DFT results

| Crystal | Space group | Case | Method | Remark | Result |
|---|---|---|---|---|---|
| 4H-SiC | P6_3mc, #186 | Be incorporated on the Si sublattice paired with the F interstitial | HSE06 hybrid DFT | Be_Si–F_i can rearrange into a lower defect | complex binding energy (Fermi level in the middle of the gap, isolated defects minus complex) 1.60 eV; complex binding energy (Fermi level at the conduction band minimum, isolated defects minus complex) -0.90 eV; complex binding energy (neutral pair from neutral constituents, isolated defects minus complex) 4.26 eV |
| α-quartz SiO2 | - | As incorporated on the Si sublattice paired with N incorporated on the O sublattice | PBE0 | - | complex binding energy (As_Si^+ + N_O^0 ⇌ (As_Si–N_O)^+, isolated defects minus complex) 0.60 eV; complex binding energy (As_Si^+ + N_O^- ⇌ (As_Si–N_O)^0, isolated defects minus complex) 2.76 eV |
| diamond cubic Si | Fd-3m | Bi on Si's site next to interstitial N | HSE06 hybrid DFT | - | complex binding energy (Bi_Si^+ + N_i^+ ⇌ (Bi_Si–N_i)^2+, isolated defects minus complex) 0.16 eV; complex binding energy (Bi_Si^+ + N_i^0 ⇌ (Bi_Si–N_i)^+, isolated defects minus complex) 0.50 eV; complex binding energy (Bi_Si^+ + N_i^- ⇌ (Bi_Si–N_i)^0, isolated defects minus complex) 1.01 eV |
| monoclinic ZrO2 | - | Cl incorporated on the O sublattice paired with a Zr vacancy defect | r2SCAN meta-GGA | Cl_O–v_Zr can rearrange into a lower defect; v_Zr can rearrange into a lower defect | complex binding energy (Cl_O^+ + Vac_Zr^4- ⇌ (Cl_O–Vac_Zr)^3-, isolated defects minus complex) 3.15 eV |